Calculated properties

Q: What does r2SCAN+rVV10 shifted to the HSE06 gap give for Er$_{2}$PbSe$_{4}$ (Pnma) (remark: 4f levels left out)?
A: The calculated energy difference ΔE (absorption onset minus band gap) is 0.40 eV, the threshold energy for direct absorption of 10 per micrometer is 3.29 eV, the direct contribution to the absorption coefficient at 589 nm is 0.00 per μm and the ideal solar cell efficiency for a 0.5 μm thick absorber with direct absorption only is 4.1 %.